compound & symmetry & case & method & remark & result \\
\hline
SnSi$_{5}$ & I-4m2, no. 119 & - & WC & - & shear modulus (Hill average) 50.52 GPa; Young's modulus (Hill average) 125.2 GPa; elastic constant C11 155.5 GPa; elastic constant C12 29.42 GPa; elastic constant C13 54.51 GPa \\
MoPt2-type VPt2 & Immm & +1% biaxial strain in the (001) plane & PBEsol & - & density of states within about 0.2 eV of the Fermi level 0.704 states/eV per atom; mean Fermi velocity 4.547 10⁵ m/s; energy relative to the unstrained cell 4.504 meV/atom; mean in-plane stress, positive in tension 4.911 GPa \\
Sr$_{2}$ThCu$_{2}$S$_{5}$ & C2/m, no. 12 & - & SG4 & - & hole mass (harmonic mean over directions) 0.645 m_e; shear modulus (Hill average) 29.54 GPa; Young's modulus (Hill average) 75.10 GPa; Poisson's ratio (Hill average) 0.271; longitudinal speed of sound in a polycrystal 4.177 km/s \\
Ta$_{3}$Rh$_{5}$ & Cmmm, no. 65 & -0.8% isotropic strain within the (001) plane & MACE-MPA-0 (machine-learned potential) & without LO-TO splitting & top optical phonon 208 cm⁻¹ \\
Nb$_{4}$NiRu & P2/m, no. 10 & - & r2SCAN+rVV10 & doubtful: the cell and its end members may not have kept one structure & energy of mixing from Nb2Ru and Nb2Ni in the I4/mmm structure 110.6 meV/atom \\
WCu$_{5}$ & R32, no. 155 & - & HSE06 & - & elastic constant C13 87.57 GPa; elastic constant C33 254.6 GPa; elastic constant C44 33.06 GPa; largest spin moment on one atom 1.164 μB; Poisson's ratio (Hill average) 0.355; longitudinal speed of sound in a polycrystal 4.458 km/s \\
Ti3Si4C7 & R3m & - & PBEsol & - & lowest optical phonon at the zone centre (negative if imaginary) 36.28 cm⁻¹ \\
Y3C2 & R-3m & - & HSEsol & - & calculated band gap 0.00 eV \\